First-principles data

Crystal; Space group; Case; Functional; Remark; Result
clean Si(001)-(2×1) surface; -; band of the P-H stretch of PH2 bonded to Si (2 modes per cell) at the reacting site after the step PH3(g) → PH2* + H* (at the two atoms of one dimer (bare Si and bare C)), 2.4 nm² cell; r2SCAN+rVV10; the product may have lower forms; "ω_harm (intensity-weighted mean) 2351 cm^-1; anharmonicity-corrected wavenumber (Morse model) 2258 cm^-1; harmonic vibrational frequency upon H-to-D isotopic substitution 1687 cm^-1"
baddeleyite-type hafnium oxide; -; C-H pair (C_O–H_i), charge +3, at a 3-fold site of O, C1 symmetry, local vibrational mode: the highest of 5, mainly a stretch of C-H; HSE06 at r2SCAN's lattice; -; harmonic wavenumber 3221 cm^-1
β-phase Si3N4 (0001) surface with areal densities of 6.0 NH2/nm² and 6.0 NH/nm²; -; "band of the bend of NH bonded to two Si (one mode per cell) at the reacting site after the step N-MoF5* + NH3 → N-MoF4(NH2)* + HF (earlier: MoF6 binds at N-H and loses F as HF; one surface proton had also moved), 1.5 nm² cell"; PBEsol; "such values missed their lab check in r2SCAN+rVV10; the product may have lower forms"; harmonic wavenumber 1128 cm^-1
OH-terminated amorphous SiO2 (4.1 OH nm⁻²); -; "band of the symmetric N-C stretch of CH3 bonded to N (mixed with the rock of CH3 bonded to N; one mode per cell) at the reacting site after the step O-H* + SiMe3(NMe2) → O-SiMe2(NMe2)* + CH4, 1.5 nm² cell"; r2SCAN+rVV10; "such values missed their lab check in r2SCAN+rVV10; one small patch, and a learned potential made the glass; noisy force constants; the product may have lower forms"; "harmonic wavenumber 953 cm^-1; harmonic vibrational frequency upon H-to-D isotopic substitution 828 cm^-1"
gaseous CrOBr2; -; name: dibromooxochromium; ωB97X-D3(BJ); -; "harmonic vibrational wavenumber (mode 1 of 6, in increasing order) 80 cm^-1; harmonic vibrational wavenumber (mode 2 of 6, in increasing order) 123 cm^-1; harmonic vibrational wavenumber (mode 3 of 6, in increasing order) 195 cm^-1; harmonic vibrational wavenumber (mode 4 of 6, in increasing order) 291 cm^-1; harmonic vibrational wavenumber (mode 5 of 6, in increasing order) 418 cm^-1; harmonic vibrational wavenumber (mode 6 of 6, in increasing order) 1149 cm^-1"
Ge(110) surface with all other sites capped by H; -; band of the bend of GeH bonded to three Ge (4 modes per cell) at the reacting site after the step PH3(g) → PH2* + H* (at two bonded surface atoms (bare Ge and bare Ge)), 1.4 nm² cell; rev-vdW-DF2; the product may have lower forms; ω_harm (intensity-weighted mean) 537 cm^-1
alpha-Al2O3; R-3c; C on Al's site next to Si on Al's site, charge +2, C3 symmetry, local vibrational mode: the highest of 2, 2-fold degenerate; r2SCAN; its lab check passed, but had no case like this; "harmonic wavenumber 1406 cm^-1; ω_harm (80-site cell, 1 k-point) 1395 cm^-1; harmonic frequency with ¹³C substituted for ¹²C at the defect C atom 1364 cm^-1"